compound; system; functional; remark; reverse activation barrier from the separately adsorbed products [eV]; apparent activation barrier, referenced to the gas-phase reactant [eV]
SiH3Cl* → SiH3* + Cl* on a NiSi(111) slab (Ni/Si-terminated) with a preadsorbed Cp coverage of 1.9 nm⁻²; cell cross-section 1.54 nm^2; rev-vdW-DF2; this method missed its lab check on clean surfaces' barriers; 1.48; -0.36